Simulation summary

Compound; Symmetry; Case; Theory; Result
ScCoSi (010); Pnma; slab thickness = 5.9 Å; PBE; computed band-gap energy 0.00 eV
Sb2SeSTe; P2/m; -; PBE+D3(BJ); "lattice parameter along the a axis 7.029 Å; b 4.062 Å; cell parameter along the c axis 9.761 Å; β (conventional cell) 103.5 °"